- gaseous GeCl3(dmp), name: trichloro(3-dimethylaminopropyl)germane: ωB97X-D3(BJ) θ(C–Ge–N) 74 °, smallest ∠(Cl–Ge–Cl) 101 °, maximum Cl–Ge–Cl valence angle 111 °, smallest angle subtended at germanium by its chlorine and nitrogen neighbours 80 °, largest angle subtended at Ge by Cl and N 176 °